Simulation summary

Crystal  Symmetry  Case  Functional  Remark  Result  observed
orthorhombic PdAgO2  Pmmm  (001) biaxial strain, ε = +1%  PBEsol+DMFT  -  largest paramagnetic-state d-shell local moment at long times 0.010 μB; max. instantaneous d moment 0.869 μB; quasiparticle mass renormalization 1.017  -
tetragonal SrAlAgSn2  I-4m2  -  r²SCAN  -  DOS within ~0.2 eV of E_F 0.308 states/eV per atom; directionally averaged bare plasma frequency 3.411 eV; in-plane Drude plasma frequency 3.700 eV; c-axis unscreened plasma energy 2.744 eV; orientationally averaged ρλ figure of merit 27.82 10⁻¹⁶ Ω m²; product of resistivity and electron mean free path in the ab plane 24.17 10⁻¹⁶ Ω m²  -
Hf2NbC2N  I4mm  on the lattice of Hf2ZrC2N  HSE  -  DOS within ~0.2 eV of E_F 0.248 states/eV per atom  -
cubic Fr2MoAuI6  Fm-3m  -  mBJ  -  magnetic moment 0.30 μB per atom  -
hexagonal gallium(III) sulfide  P61  (0001) biaxial strain, ε = -2%  GW (G0W0 from PBEsol)  -  computed minimum direct band gap 3.055 eV  unstrained Ga2S3 (Cc): band gap = 3.2 eV
K5AuBi2  R-3m  -  GGA-PBEsol  -  cell volume per atom 37.7 A^3/atom  -
tetragonal BaCaBiF  P4/nmm  -  HSEsol  -  computed minimum direct band gap 1.668 eV  -
CsRb3K2As2  P3m1  +2% uniaxial strain along [0001]  GGA-PBEsol  without LO-TO splitting  highest Γ-point phonon frequency 128 cm-1  -
orthorhombic ZrZnAlIn  Pmmm  -  LDA  doubtful: it includes the strain energy of another functional's geometry  ZrZnAl2–ZrZnIn2 mixing energy (P4/mmm endmembers as reference) 18.26 meV per atom  -
orthorhombic Ba2Zn4AlGaSn2  Amm2  -  GAM  -  ΔE_f -0.01 eV/atom  -
tetragonal Hf2SnSb3  P-4m2  -  mBEEF  -  cell volume per atom 22.9 A^3/atom  -
tetragonal YCuZn5  P4/mmm  -  GGA-PBEsol  -  cell volume per atom 16.8 A^3/atom  -